According to LAK on r2SCAN geometries, an In atom (bonded to 5 O; to 6 O without the defect; 2.87 Å from the defect) at an O vacancy (charge +2; the missing O was bonded to 3 In and 1 Ga; nearest metals In at 2.2 Å, Ga at 2.2 Å, In at 2.4 Å, In at 2.9 Å and Zn at 3.5 Å) in amorphous InGaZnO4 (remark: such values missed their lab check, which had only other elements; a learned potential made the glass) has a ¹¹⁵In NMR quadrupolar coupling parameter C_Q of 212 MHz.
At the RPBE//r2SCAN+rVV10 level, the removal of one surface atom as HfF4(g) on structurally rearranged, initially clean (001) face of monoclinic HfO2 with 11.4 oxygen atoms per square nanometer each replaced by 2 F (cell area 1.05 nm²) (remark: not checked against measurements; a rebuilt layer, which a real surface needn't reach; an upper bound) shows a removal energy of the most easily removed site found, with surface species providing any ligands of 2.98 eV.